First-principles data

Q: What does r2SCAN+rVV10 give for the reaction NH3(g) → NH2* + H* (dissociative adsorption; NH2 goes to the Ga atom and H to the N atom) at two bonded surface atoms (bare Ga and bare N) on clean GaN(10-10), with one Al atom in the nearest like top site that isn't bonded to the site (1.32 nm² cell)?
A: The ΔZPE of the transition state relative to the separated reactants is -0.02 eV and the zero-point energy correction to the reaction energy from the separated reactants to the product is 0.08 eV.

Task: estimate the r2SCAN+rVV10 result for the reaction Si-CH3 + HBr → Si-Br + CH4 of one molecule with one Si-CH3 bond in Si₃₆N₂₂C₂₈H₅₄ model of a-SiCN:H at 39 at% H (single representative site, Si-C length 1.87 Å, attacked Si coordination 1 H + 3 C, leaving C coordination 3 H + 1 Si, angles at C of 105, 113 and 114 deg to the bond) (remark: the glass is a bond-switching model; a higher saddle may lie on the way).
Answer: zero-point vibrational energy (ZPVE) correction to the saddle-point energy relative to the free molecule and the gas-free glass 0.02 eV

Q: What does r2SCAN+rVV10 give for the reaction Si-CH3 + H2 → Si-H + CH4 of one molecule with one Si-CH3 bond in hydrogenated amorphous silicon carbide (SiC:H) with 42% H (modelled as Si40C44H60) (at one 1.86 Å bond picked as typical, with the attacked Si bonded to 4 C, and the leaving C to 3 H and 1 Si at angles of 107°, 113° and 114° to the bond) (remark: the glass is a bond-switching model; other bonds change too)?
A: The zero-point vibrational energy (ZPVE) correction to the saddle-point energy relative to the free molecule and the gas-free glass is 0.12 eV.

Task: estimate the r2SCAN+rVV10 result for the etch step (*O)SiF3 + HF(g) + HF(g) → *OH + HF(g) + SiF4(g) (HF breaking the last Si-O back bond, with a second HF as the proton's relay; once the site has reacted with 1 HF) on F-terminated α-quartz SiO₂(0001) (9.7 F/nm²) (simulation cell of 1.44 nm²) (remark: the saddle covers only a later part of the step).
Answer: ZPE(TS) − ZPE(separated reactants) 0.15 eV

Q: What does r2SCAN+rVV10 give for the reaction Si-C + H2 → Si-H + H-C of one molecule with one Si-C bond in Si₃₂C₁₆O₄₈H₃₂ model of organosilicate glass (SiCOH) in which one bridge in four is CH₂ (one representative site, d(Si–C) = 1.88 Å, attacked Si bound to 2 O + 2 C, leaving C to 2 H + 2 Si, ∠Si–C–X = 107°, 108°, 118°) (remark: the glass is a bond-switching model; other bonds change too)?
A: The zero-point vibrational energy (ZPVE) correction to the saddle-point energy relative to the free molecule and the gas-free glass is 0.13 eV.

Q: What does r2SCAN+rVV10 give for the reaction Si-CH3 + H2 → Si-H + CH4 of one molecule with one Si-CH3 bond in organosilicate glass (SiCOH) with two methyl groups to three Si (modelled as Si27C18O45H54) (at one 1.84 Å bond picked as typical, with the attacked Si bonded to 3 O and 1 C, and the leaving C to 3 H and 1 Si at angles of 110°, 110° and 111° to the bond) (remark: the glass is a bond-switching model; other bonds change too)?
A: The zero-point vibrational energy (ZPVE) correction to the saddle-point energy relative to the free molecule and the gas-free glass is 0.13 eV.

Task: estimate the r2SCAN+rVV10 result for the reaction Si-C + NH3 → Si-NH2 + H-C of one molecule with one Si-C bond in hydrogen-free silicon oxycarbide glass with 9 atomic percent carbon (simulated as Si₄₂C₁₀O₆₄) (at a representative 1.89 Å Si–C bond, with the attacked Si coordinated by 3 O and 1 C, and the leaving C by 4 Si at 107°, 114° and 117° to that bond) (remark: the glass is a bond-switching model).
Answer: zero-point vibrational energy (ZPVE) correction to the saddle-point energy relative to the free molecule and the gas-free glass 0.08 eV and zero-point contribution to the energy of reaction (referenced to the isolated molecule and pristine glass) 0.13 eV

Task: estimate the r2SCAN+rVV10 result for the reaction Si-N + HF → Si-F + H-N of one molecule with one Si-N bond in amorphous SiBCN with 8% H (modelled as Si28B24N54C8H10) (at one 1.74 Å bond picked as typical, with the attacked Si bonded to 4 N, and the leaving N to 1 B and 2 Si at angles of 116° and 121° to the bond) (remark: the glass is a bond-switching model; other bonds change too; this glass's gap and easiest reactions may be those of defects; the attacked bond doesn't fully break).
Answer: zero-point vibrational energy (ZPVE) correction to the saddle-point energy relative to the free molecule and the gas-free glass -0.01 eV and zero-point contribution to the energy of reaction (referenced to the isolated molecule and pristine glass) 0.12 eV

Q: What does r2SCAN+rVV10 give for the reaction Si-N + H2O → Si-OH + H-N of one molecule with one Si-N bond in amorphous hydrogenated silicon nitride (SiN:H) with 20 atomic percent hydrogen (simulation cell Si₄₄N₆₂H₂₆) (one typical bond, r = 1.71 Å, θ(Si–N–Si) = 111°/131° to it, nearest neighbors of attacked Si: 4 N, of leaving N: 3 Si) (remark: the glass is a bond-switching model; other bonds change too; the attacked bond doesn't fully break)?
A: The zero-point vibrational energy (ZPVE) correction to the saddle-point energy relative to the free molecule and the gas-free glass is 0.02 eV and the zero-point contribution to the energy of reaction (referenced to the isolated molecule and pristine glass) is 0.15 eV.

Task: estimate the r2SCAN+rVV10 result for the reaction Hf-O + CH3OH → Hf-OCH3 + H-O of one molecule with one Hf-O bond in vitreous HfO₂ (for a single typical 2.17 Å bond, target Hf 7-fold coordinated by O, leaving O 4-fold by Hf at 101°, 106° and 130° to the bond) (remark: a learned potential made the glass; the attacked bond doesn't fully break; a higher saddle may lie on the way).
Answer: zero-point vibrational energy (ZPVE) correction to the saddle-point energy relative to the free molecule and the gas-free glass 0.08 eV

Task: estimate the r2SCAN+rVV10 result for the reaction O-H* + SiH(NMe2)3 → O-SiH(NMe2)2* + HNMe2 (first ligand exchange) on hydroxylated α-Al₂O₃(0001) surface (15.3 bridging OH nm⁻²) (A = 1.37 nm² per surface cell).
Answer: ΔZPE of the transition state relative to the separated reactants 0.05 eV and zero-point vibrational contribution to the energy of reaction, from isolated reactants to isolated products -0.03 eV

Q: What does r2SCAN+rVV10 give for the reaction Si-N + H2O → Si-OH + H-N of one molecule with one Si-N bond in vitreous Si₂N₂O (single 1.88 Å bond picked for low TS energy, attacked Si 4-fold coordinated by N, leaving N 3-fold coordinated by Si with its other bonds at 89° and 156° to this one) (remark: a learned potential made the glass; other bonds change too; rough, as the saddle's unstable mode wasn't resolved)?
A: The zero-point vibrational energy (ZPVE) correction to the saddle-point energy relative to the free molecule and the gas-free glass is 0.09 eV.

Q: What does r2SCAN+rVV10 give for the reaction O-H* + Ru(EtCp)2 → O-Ru(EtCp)* + EtCpH (Ru(EtCp)2 = bis(ethylcyclopentadienyl)ruthenium) on TiN(111) covered by a complete O layer continuing the N sublattice, with H on one third of the O atoms (A = 0.93 nm² per cell) (remark: crowded by its periodic images; the saddle covers only part of the step)?
A: The ZPE(TS) − ZPE(separated reactants) is -0.03 eV.

Task: estimate the r2SCAN+rVV10 result for the reaction Ge-S + HF → Ge-F + H-S of one molecule with one Ge-S bond in vitreous GeS₂ (single 2.25 Å bond picked for low TS energy, attacked Ge 4-fold coordinated by S, leaving S 2-fold coordinated by Ge, bond angle at that S 104°) (remark: a learned potential made the glass; other bonds change too; the highest of 2 saddles; rough, as the saddle's unstable mode wasn't resolved; includes a lasting rearrangement of the glass; a higher saddle may lie on the way).
Answer: zero-point vibrational energy (ZPVE) correction to the saddle-point energy relative to the free molecule and the gas-free glass 0.04 eV

Task: estimate the r2SCAN+rVV10 result for the reaction O-H* + SiMe3(NMe2) → O-SiMe3* + HNMe2 (first ligand exchange) on hydroxylated wurtzite ZnO(0001), with 5.6 bridging OH per nm² (1.08 nm² cell) (remark: the polar slab has an unscreened field).
Answer: ΔZPE of the transition state relative to the separated reactants -0.01 eV and zero-point vibrational contribution to the energy of reaction, from isolated reactants to isolated products 0.06 eV

Q: What does r2SCAN+rVV10 give for the reaction C6H6N* + H2O → aniline + OH* at a full inhibitor layer of aniline (bound by aniline + OH* → C6H6N* + H2O; 3.9 per nm²) on amorphous Ta₂O₅ surface with an OH density of 4.7 nm⁻² (A = 1.27 nm² per cell) (remark: one patch of a glass that a learned potential made; the slab has a lower form)?
A: The ZPE(TS) − ZPE(separated reactants) is 0.00 eV.